Lu2Ni2O7 (Fd-3m, No. 227), (211)-oriented surface, ISPIN = 1 by DFT (r2SCAN) => work function 5.34 eV
Hf4Si3As5 (Pm, No. 6) by DFT (r2SCAN) => shear modulus 85 GPa, Young's modulus 208 GPa